{"formula": "TlBaLaCuO5", "sg": "P4/nmm", "xc": "DFT (r2SCAN)", "largest atom-resolved magnetic moment [μ_B]": 0.49, "saturation magnetisation μ_0M_s [T]": 0.00, "energy of the lowest non-ferromagnetic order relative to the ferromagnetic state [meV per magnetic atom]": -72}
{"formula": "TiMn2Si6", "sg": "C222", "xc": "DFT (r2SCAN)", "largest atom-resolved magnetic moment [μ_B]": 1.46, "saturation magnetisation μ_0M_s [T]": 0.00, "energy of the lowest non-ferromagnetic order relative to the ferromagnetic state [meV per magnetic atom]": -90}
{"formula": "Fe4AlCr3O12", "sg": "R32", "xc": "r2SCAN+U", "largest atom-resolved magnetic moment [μ_B]": 3.92, "saturation magnetisation μ_0M_s [T]": 0.00, "energy of the lowest non-ferromagnetic order relative to the ferromagnetic state [meV per magnetic atom]": -170}
{"formula": "C15 HfFe2", "sg": "Fd-3m", "xc": "DFT (r2SCAN)", "largest atom-resolved magnetic moment [μ_B]": 2.46, "saturation magnetisation μ_0M_s [T]": 0.99, "spin polarization ratio at the Fermi energy (absolute value) [%]": 5, "energy of the lowest non-ferromagnetic order relative to the ferromagnetic state [meV per magnetic atom]": 116, "measured": "saturation moment per atom = 0.973 μB (MgCu2 type)"}
{"formula": "Mn2CrF6", "sg": "C2/m", "xc": "r2SCAN+U", "largest atom-resolved magnetic moment [μ_B]": 4.22, "saturation magnetisation μ_0M_s [T]": 0.61, "energy of the lowest non-ferromagnetic order relative to the ferromagnetic state [meV per magnetic atom]": -8}
{"formula": "USiB", "sg": "Pnma", "xc": "DFT (r2SCAN)", "largest atom-resolved magnetic moment [μ_B]": 1.95, "saturation magnetisation μ_0M_s [T]": 0.00, "spin polarization ratio at the Fermi energy (absolute value) [%]": 0.0, "energy of the lowest non-ferromagnetic order relative to the ferromagnetic state [meV per magnetic atom]": -12}
{"formula": "Gd2Co6Ni9Rh2", "sg": "R-3m", "xc": "DFT (PBE)", "largest atom-resolved magnetic moment [μ_B]": 7.04, "saturation magnetisation μ_0M_s [T]": 0.04, "spin polarization ratio at the Fermi energy (absolute value) [%]": 63, "energy of the lowest non-ferromagnetic order relative to the ferromagnetic state [meV per magnetic atom]": -7}
{"formula": "Zr2Co4SnGe", "sg": "R-3m", "xc": "DFT (r2SCAN)", "largest atom-resolved magnetic moment [μ_B]": 1.24, "saturation magnetisation μ_0M_s [T]": 0.40, "spin polarization ratio at the Fermi energy (absolute value) [%]": 100, "energy of the lowest non-ferromagnetic order relative to the ferromagnetic state [meV per magnetic atom]": 129}
{"formula": "Bi2CoTcO6", "sg": "P2_1/c", "xc": "DFT (r2SCAN)", "largest atom-resolved magnetic moment [μ_B]": 2.50, "saturation magnetisation μ_0M_s [T]": 0.00, "energy of the lowest non-ferromagnetic order relative to the ferromagnetic state [meV per magnetic atom]": -47}
{"formula": "VWF6", "sg": "R-3", "xc": "r2SCAN+U", "largest atom-resolved magnetic moment [μ_B]": 2.19, "saturation magnetisation μ_0M_s [T]": 0.54, "energy of the lowest non-ferromagnetic order relative to the ferromagnetic state [meV per magnetic atom]": 7}
{"formula": "GdPd2Au2", "sg": "Cmmm", "xc": "DFT (r2SCAN)", "largest atom-resolved magnetic moment [μ_B]": 7.02, "saturation magnetisation μ_0M_s [T]": 0.00, "spin polarization ratio at the Fermi energy (absolute value) [%]": 0.0, "energy of the lowest non-ferromagnetic order relative to the ferromagnetic state [meV per magnetic atom]": -5}
{"formula": "Li2Mn2OTe2", "sg": "P21/m", "xc": "DFT (r2SCAN)", "largest atom-resolved magnetic moment [μ_B]": 3.95, "saturation magnetisation μ_0M_s [T]": 0.00, "energy of the lowest non-ferromagnetic order relative to the ferromagnetic state [meV per magnetic atom]": -116}